Calculated properties

AgCu2Li3P2S8 [C2] was studied in GGA-PBEsol, where its Ag2CuPS4–Li2CuPS4 mixing energy (Aem2 endmembers as reference) equals -2.114 meV per atom.